hydroxylated α-cristobalite SiO2(101) (single silanols, 4.9 OH/nm²), band of the bend of OH bonded to Si (mixed with the Si-O stretch of OH bonded to Si; one mode per cell) at the reacting site after the step O-MoCl4* + N2H4 → O-MoCl3(NHNH2)* + HCl (earlier: MoCl5 binds at O-H and loses Cl as HCl), in-plane cell area of 1.6 nm²
functional: DFT (PBEsol)
remark: not checked against measurements; the product may have lower forms
infrared intensity (per cell, field normal to the surface): 14 km/mol